r2SCAN+rVV10 gives TaNbSe in P4/nmm (species: Cu) a negative of the reaction energy with solid Cu of 0 eV per Cu atom and a first-step mass gain due to Cu uptake of 0.0 %.